Simulation summary

formula, symmetry, theory, remark, heat of formation [eV/atom]
LaTiBiO6, "P312, trigonal", RPBE, doubtful: it includes the strain energy of another functional's geometry, -2.16
HgSnSeTe, "Ima2, orthorhombic", DFT-r2SCAN, -, -0.13